Simulation summary

Within at 2090 nm, r²SCAN carried to HSE06's gap by Miller's rule, GaSbSeS2 (space group Cmc21) (wavelength: 2090) is found to have a largest effective NLO coefficient among phase-matching directions at 2090 nm of 23.90 pm/V, a squared phase-matched non-linear coefficient over refractive index cubed at 2090 nm of 27.38 pm²/V², a Kurtz–Perry effective NLO coefficient dKP at a fundamental wavelength of 2090 nm of 29.62 pm/V and a maximum SHG coefficient d for parallel pump and harmonic polarizations at 2090 nm of 42.69 pm/V.